Computed values

When the band of the rock of CH3 bonded to C (mixed with the C-C stretch of CH3 bonded to C; the higher in wavenumber of 2 such; 3 modes per cell) at the reacting site after the step Si-H* + Hf(NEtMe)4 → Si-Hf(NEtMe)3* + HNEtMe on Si(111) with each topmost Si atom capped by a single H (cell area 1.2 nm²) is calculated with r²SCAN+rVV10 (remark: not checked against measurements; this method's intensities are noisy on Si and Ge, and weak ones by twofold or more; the product may have lower forms), the IR intensity per cell from the dynamic dipole normal to the surface is 0.6 km/mol.
When the band of the N-H stretch of NH bonded to Hf and Si (one mode per cell) at the reacting site after the step N-H* + Hf(NEtMe)4 → N-Hf(NEtMe)3* + HNEtMe on SiO2(101) (α-cristobalite, 4.9 NH2/nm²) (cell area 1.6 nm²) is calculated with PBEsol (remark: not checked against measurements; one of several forms of this termination; the product may have lower forms), the IR intensity per cell from the dynamic dipole normal to the surface is 1.6 km/mol.